Relaxed structures from a DFT study of these cases:
- Ta in place of one Ru atom in the top plane of the Ru(10-11) surface
- Ta in place of one Ru atom 0.3 Å below the Ru(10-11) surface
- Ta in place of one Ru atom 2.3 Å below the Ru(10-11) surface
- Ta in place of one Ru atom 4.4 Å below the Ru(10-11) surface

They can include metastable forms, forms that only their symmetry keeps from distorting, and reference structures, such as a clean host or a free molecule. Many lattices were held, and may come from another functional. Learned potentials proposed many of the starting structures, and made any amorphous part.

A slab (59 Ru and 1 Ta atoms), relaxed in rev-vdW-DF2 with the first 20 atoms held:
60
Lattice="8.3445 0 0 -2.6488 7.9129 0 0 0 24.1" pbc="T T F"
Ru 7.756 1.501 5.5
Ru 5.557 3.083 5.5
Ru 3.358 4.666 5.5
Ru 1.16 6.248 5.5
Ru -1.039 7.831 5.5
Ru 4.023 0.952 5.843
Ru 1.825 2.535 5.843
Ru -0.374 4.117 5.843
Ru 5.772 5.7 5.843
Ru 3.573 7.283 5.843
Ru 5.997 1.376 7.556
Ru 3.798 2.958 7.556
Ru 1.6 4.541 7.556
Ru -0.599 6.123 7.556
Ru 5.547 7.706 7.556
Ru 2.264 0.827 7.899
Ru 0.066 2.41 7.899
Ru 6.212 3.992 7.899
Ru 4.013 5.575 7.899
Ru 1.814 7.158 7.899
Ru 4.236 1.25 9.616
Ru 2.037 2.83 9.62
Ru -0.159 4.414 9.616
Ru 5.987 5.996 9.613
Ru 3.785 7.58 9.613
Ru 0.506 0.703 9.963
Ru 6.65 2.286 9.962
Ru 4.451 3.868 9.959
Ru 2.255 5.448 9.959
Ru 0.058 7.031 9.962
Ru 2.48 1.121 11.669
Ru 0.276 2.707 11.669
Ru 6.431 4.298 11.666
Ru 4.229 5.876 11.673
Ru 2.034 7.463 11.666
Ru 7.087 0.572 12.013
Ru 4.902 2.165 12.011
Ru 2.697 3.746 12.022
Ru 0.497 5.335 12.011
Ru -1.707 6.902 12.013
Ru 0.727 1.009 13.779
Ru 6.868 2.571 13.766
Ru 4.668 4.166 13.752
Ru 2.469 5.749 13.752
Ru 0.258 7.329 13.766
Ru 5.319 0.438 14.07
Ru 3.144 2.014 14.062
Ru 0.912 3.62 14.062
Ru -1.273 5.183 14.07
Ru 4.886 6.787 14.082
Ru 7.293 0.884 15.742
Ru 2.931 4.072 15.742
Ru -1.476 7.196 15.742
Ru 5.092 2.471 15.754
Ru 0.727 5.612 15.754
Ru 3.568 0.304 16.048
Ru -0.843 3.479 16.048
Ru 5.314 5.067 16.044
Ru 3.118 6.647 16.044
Ta 1.42 1.972 16.174

A slab (59 Ru and 1 Ta atoms), relaxed in rev-vdW-DF2 with the first 20 atoms held:
60
Lattice="8.3445 0 0 -2.6488 7.9129 0 0 0 24.1" pbc="T T F"
Ru 7.756 1.501 5.5
Ru 5.557 3.083 5.5
Ru 3.358 4.666 5.5
Ru 1.16 6.248 5.5
Ru -1.039 7.831 5.5
Ru 4.023 0.952 5.843
Ru 1.825 2.535 5.843
Ru -0.374 4.117 5.843
Ru 5.772 5.7 5.843
Ru 3.573 7.283 5.843
Ru 5.997 1.376 7.556
Ru 3.798 2.958 7.556
Ru 1.6 4.541 7.556
Ru -0.599 6.123 7.556
Ru 5.547 7.706 7.556
Ru 2.264 0.827 7.899
Ru 0.066 2.41 7.899
Ru 6.212 3.992 7.899
Ru 4.013 5.575 7.899
Ru 1.814 7.158 7.899
Ru 4.237 1.247 9.621
Ru 2.039 2.833 9.617
Ru -0.162 4.414 9.621
Ru 5.987 5.998 9.614
Ru 3.788 7.581 9.614
Ru 0.506 0.703 9.957
Ru 6.652 2.284 9.959
Ru 4.452 3.867 9.96
Ru 2.254 5.45 9.96
Ru 0.054 7.033 9.959
Ru 2.473 1.127 11.659
Ru 0.283 2.703 11.659
Ru 6.427 4.285 11.668
Ru 4.229 5.876 11.674
Ru 2.023 7.455 11.668
Ru 7.091 0.583 12.013
Ru 4.889 2.162 12.019
Ru 2.695 3.745 12.019
Ru 0.498 5.323 12.019
Ru -1.698 6.91 12.013
Ru 0.716 0.996 13.753
Ru 6.857 2.574 13.759
Ru 4.659 4.176 13.753
Ru 2.48 5.744 13.753
Ru 0.264 7.32 13.759
Ru 5.322 0.444 14.076
Ru 3.135 2.025 14.075
Ru 0.924 3.617 14.075
Ru -1.269 5.188 14.075
Ru 4.865 6.76 14.078
Ru 7.31 0.883 15.738
Ru -1.484 7.212 15.738
Ru 5.159 2.471 15.757
Ru 0.705 5.676 15.757
Ta 2.862 3.978 15.88
Ru 3.562 0.352 16.045
Ru -0.797 3.49 16.045
Ru 1.339 1.861 16.059
Ru 5.307 5.088 16.061
Ru 3.138 6.647 16.061

A slab (59 Ru and 1 Ta atoms), relaxed in rev-vdW-DF2 with the first 20 atoms held:
60
Lattice="8.3445 0 0 -2.6488 7.9129 0 0 0 24.1" pbc="T T F"
Ru 7.756 1.501 5.5
Ru 5.557 3.083 5.5
Ru 3.358 4.666 5.5
Ru 1.16 6.248 5.5
Ru -1.039 7.831 5.5
Ru 4.023 0.952 5.843
Ru 1.825 2.535 5.843
Ru -0.374 4.117 5.843
Ru 5.772 5.7 5.843
Ru 3.573 7.283 5.843
Ru 5.997 1.376 7.556
Ru 3.798 2.958 7.556
Ru 1.6 4.541 7.556
Ru -0.599 6.123 7.556
Ru 5.547 7.706 7.556
Ru 2.264 0.827 7.899
Ru 0.066 2.41 7.899
Ru 6.212 3.992 7.899
Ru 4.013 5.575 7.899
Ru 1.814 7.158 7.899
Ru 4.24 1.247 9.618
Ru 2.042 2.837 9.625
Ru -0.164 4.417 9.618
Ru 5.98 5.995 9.604
Ru 3.787 7.574 9.604
Ru 0.506 0.703 9.97
Ru 6.656 2.283 9.958
Ru 4.455 3.868 9.966
Ru 2.254 5.452 9.966
Ru 0.053 7.036 9.958
Ru 2.49 1.129 11.654
Ru 0.28 2.72 11.654
Ru 6.426 4.28 11.678
Ru 4.235 5.884 11.676
Ru 2.019 7.452 11.678
Ru 7.068 0.575 12.002
Ru 4.895 2.165 12.022
Ru 2.694 3.742 12.02
Ru 0.499 5.33 12.022
Ru -1.699 6.885 12.002
Ta 0.716 0.995 13.807
Ru 6.846 2.599 13.786
Ru 4.663 4.171 13.762
Ru 2.475 5.745 13.762
Ru 0.292 7.317 13.785
Ru 5.349 0.452 14.097
Ru 3.154 2.032 14.087
Ru 0.926 3.636 14.087
Ru -1.27 5.216 14.097
Ru 4.857 6.747 14.102
Ru 2.903 4.034 15.749
Ru 7.291 0.915 15.811
Ru 5.126 2.489 15.772
Ru 0.733 5.651 15.771
Ru -1.447 7.204 15.811
Ru 3.126 6.641 16.05
Ru 3.581 0.326 16.051
Ru 1.382 1.92 16.104
Ru -0.827 3.5 16.051
Ru 5.304 5.073 16.05

A slab (59 Ru and 1 Ta atoms), relaxed in rev-vdW-DF2 with the first 20 atoms held:
60
Lattice="8.3445 0 0 -2.6488 7.9129 0 0 0 24.1" pbc="T T F"
Ru 7.756 1.501 5.5
Ru 5.557 3.083 5.5
Ru 3.358 4.666 5.5
Ru 1.16 6.248 5.5
Ru -1.039 7.831 5.5
Ru 4.023 0.952 5.843
Ru 1.825 2.535 5.843
Ru -0.374 4.117 5.843
Ru 5.772 5.7 5.843
Ru 3.573 7.283 5.843
Ru 5.997 1.376 7.556
Ru 3.798 2.958 7.556
Ru 1.6 4.541 7.556
Ru -0.599 6.123 7.556
Ru 5.547 7.706 7.556
Ru 2.264 0.827 7.899
Ru 0.066 2.41 7.899
Ru 6.212 3.992 7.899
Ru 4.013 5.575 7.899
Ru 1.814 7.158 7.899
Ru 4.231 1.249 9.627
Ru 2.052 2.841 9.598
Ru -0.156 4.43 9.598
Ru 5.987 5.99 9.627
Ru 3.795 7.591 9.634
Ru 0.511 0.681 9.953
Ru 6.63 2.283 9.953
Ru 4.455 3.876 9.969
Ru 2.254 5.451 9.967
Ru 0.064 7.037 9.97
Ru 2.502 1.109 11.693
Ta 0.289 2.72 11.688
Ru 6.404 4.307 11.694
Ru 4.224 5.882 11.671
Ru 2.039 7.455 11.67
Ru 7.084 0.567 12.038
Ru 4.907 2.165 12.033
Ru 2.727 3.754 12.037
Ru 0.496 5.36 12.037
Ru -1.703 6.923 12.033
Ru 0.723 0.983 13.808
Ru 6.849 2.578 13.807
Ru 4.678 4.16 13.795
Ru 2.459 5.733 13.778
Ru 0.263 7.339 13.794
Ru 5.321 0.438 14.098
Ru 3.121 2.032 14.101
Ru 0.937 3.619 14.137
Ru -1.261 5.186 14.102
Ru 4.874 6.766 14.098
Ru 7.313 0.883 15.772
Ru 5.112 2.471 15.776
Ru 2.935 4.065 15.783
Ru 0.725 5.655 15.783
Ru -1.476 7.214 15.775
Ru 3.568 0.324 16.067
Ru 1.373 1.9 16.079
Ru -0.833 3.486 16.079
Ru 5.322 5.068 16.067
Ru 3.116 6.647 16.058
